SCAN run on Pt7Sb (Fm-3m) finished: density of electronic states g(E) within roughly 0.4 eV on either side of the Fermi level = 0.967 states/eV per atom
DFT (LDA) run on Y3ZnN (Cmcm), (100) surface, 3.5 Å film finished: density of electronic states g(E) within roughly 0.4 eV on either side of the Fermi level = 1.016 states/eV per atom
DFT-PBEsol run on FeV2O4 (Fd-3m) finished: density of electronic states g(E) within roughly 0.4 eV on either side of the Fermi level = 0.795 states/eV per atom, spin polarisation in the vicinity of the Fermi level = -83.53 %, largest single-site spin moment (m_max) = 3.125 μ_B
DFT-PBEsol run on Ti3Cr2C2N3 (R-3m), neutral Cr vacancy, 40-atom cell finished: density of electronic states g(E) within roughly 0.4 eV on either side of the Fermi level = 0.469 states/eV per atom, spin polarisation in the vicinity of the Fermi level = 20.55 %, net spin magnetization integrated over the cell = 5.93 μ_B, largest single-site spin moment (m_max) = 1.458 μ_B
DFT-PBEsol run on In2SnGeTe4 (P2/m), neutral Ge-on-In antisite (site 2 of 2), 32-atom cell finished: density of electronic states g(E) within roughly 0.4 eV on either side of the Fermi level = 0.381 states/eV per atom
HISS run on ZrCu4Al (F-43m) finished: density of electronic states g(E) within roughly 0.4 eV on either side of the Fermi level = 0.423 states/eV per atom
optPBE-vdW run on ZrTa5Al2C4 (P-3m1) finished: density of electronic states g(E) within roughly 0.4 eV on either side of the Fermi level = 0.268 states/eV per atom
r2SCAN+D3(BJ) run on HfSn2S2Te2Se2 (Cm) finished: density of electronic states g(E) within roughly 0.4 eV on either side of the Fermi level = 0.226 states/eV per atom
DFT (r2SCAN) run on Fe7Al (I4/mmm) finished: density of electronic states g(E) within roughly 0.4 eV on either side of the Fermi level = 0.558 states/eV per atom, spin polarisation in the vicinity of the Fermi level = -43.09 %, largest single-site spin moment (m_max) = 2.683 μ_B
DFT-PBEsol run on ScAl2B6 (P6/mmm), point defect V_B^×, 54 atoms/cell finished: density of electronic states g(E) within roughly 0.4 eV on either side of the Fermi level = 0.196 states/eV per atom
DFT (r2SCAN) run on CoPTe (Pmn2_1) finished: density of electronic states g(E) within roughly 0.4 eV on either side of the Fermi level = 0.207 states/eV per atom
DFT (r2SCAN) run on MgGd3O (R-3m), point defect Zn_Mg, substitution level 1/6 finished: density of electronic states g(E) within roughly 0.4 eV on either side of the Fermi level = 0.746 states/eV per atom, spin polarisation in the vicinity of the Fermi level = -0.45 %, net spin magnetization integrated over the cell = 0.202 μ_B, largest single-site spin moment (m_max) = 7.137 μ_B